When a free-standing (-111) film of 5 cation layers cut from monoclinic (P21/c) HfO2 (with 1 HCl taken up on each face per 44 Å² cell) is calculated with r2SCAN+rVV10 (remark: not checked against measurements), the cation interlayer distance d_1,2, counted from the surface and averaged over the two sides of the slab is 3.118 Å and the cation interlayer distance d_2,3, counted from the surface and averaged over the two sides of the slab is 3.136 Å.
We ran r2SCAN+rVV10 on an unsupported 3-cation-layer Hf₀.₅Zr₀.₅O₂ (112) slab cleaved from the tetragonal P42/nmc phase (indexed on a 3.6 × 3.6 × 5.2 Å cell, Hf and Zr in alternate planes, bare, held to its symmetry) (remark: not checked against measurements; keeps its phase only while its symmetry is held) and found that its cation interlayer distance d_1,2, counted from the surface and averaged over the two sides of the slab is 1.697 Å.
We ran r2SCAN+rVV10 on a Pca2_1 ZrO₂ (001) slab in vacuum (8 cation layers) (polar axis c, with 2 H2O taken up on each face per 27 Å² cell, faces named by its polarization as cut) (remark: not checked against measurements; the film left that phase as it relaxed, and what it became depends on the search) and found that its distance between cation planes 1 and 2, counting from the positively polarised side is 2.771 Å, its distance between cation planes 2 and 3, counting from the positively polarised side is 2.360 Å, its distance between cation planes 3 and 4, counting from the positively polarised side is 2.824 Å, its distance between cation planes 4 and 5, counting from the positively polarised side is 2.337 Å, its distance between cation planes 5 and 6, counting from the positively polarised side is 2.832 Å and its distance between cation planes 6 and 7, counting from the positively polarised side is 2.332 Å.